- TlCrTe2 in R-3m: r²SCAN+rVV10 density 7.56 g/cm³, energy above competing phases 10 meV/atom, cohesive energy 3.20 eV/atom, states at Fermi level 0.31 per eV per atom
- Ga6Te5Se in Cmc21: r²SCAN+rVV10 density 5.35 g/cm³, energy above competing phases 11 meV/atom, cohesive energy 3.23 eV/atom
- Ag8Mn7ThF48 in P-1: HSE density 4.31 g/cm³, energy above competing phases 17 meV/atom
- VNiB3 in Cmcm: GGA-PBEsol density 6.09 g/cm³, energy above competing phases -2 meV/atom, states at Fermi level 0.56 per eV per atom
- dysprosium oxide fluoride in F-43m: r²SCAN density 8.48 g/cm³, energy above competing phases 46 meV/atom [experiment: DyOF (phase not stated): density = 8.18 g/cm³]
- Zn16(O2)2(OH)15F13 in P1: r²SCAN density 4.74 g/cm³, energy above competing phases 54 meV/atom, cohesive energy 3.62 eV/atom
- Sc3Ta2S10 in P-1, no spin: r²SCAN+D4 density 4.20 g/cm³
- CsRbCa2HfNb2O10 in P21/c: r²SCAN density 5.49 g/cm³, energy above competing phases 2 meV/atom, cohesive energy 6.20 eV/atom